| crystal | case | functional | remark | core-level W 4f7/2 binding energy (from the Fermi level, calibrated to one measured line) [eV] | core-level W 4f7/2 binding-energy shift (relative to the substrate's own line) [eV] |
|---|---|---|---|---|---|
| clean W(110) surface | surface W atom (bonded to H and 10 W, and to C and Ga of the adsorbate; 0.1 Å above the adsorbate-free surface's top heavy atom; one of 3 alike) beside intact adsorbed GaEt3, adsorbed at a surface density of 0.88 × 10¹⁴ per cm² | PBEsol ΔSCF on r2SCAN+rVV10 geometries | its lab check passed, but had no case like this; at best metastable, as a reacted form is lower | 31.33 | -0.06 |